Simulation summary

formula & symmetry & system & theory & volume [A^3/atom] \\
\hline
TaCuSi & P6$_{3}$/mmc, #194 & - & HSE12s & 14 \\
Ni$_{2}$CuAl$_{6}$ & Immm, #71 & - & r2SCAN & 15 \\
NiCo$_{6}$Ge & P$\bar{6}$m2, #187 & biaxial ε$_{∥}$ = -1.5%, (0001) plane & vdW-DF2 & 12 \\
ScAuP$_{2}$Se$_{6}$ & P$\bar{3}$1c, #163 & - & rev-vdW-DF2 & 24 \\
Zr$_{2}$Rh$_{2}$GaAl & P$\bar{6}$m2, #187 & - & r2SCAN & 17 \\
Ca$_{3}$SeTe$_{2}$ & P$\bar{3}$m1, #164 & - & PBEsol & 29 \\
V6NiBi2 & P-62m & - & HSE06 & 16 \\
K$_{6}$Fe$_{2}$O$_{5}$ & Cm, #8 & uniaxially strained by -0.8% along [001] & HSE06 & 20 \\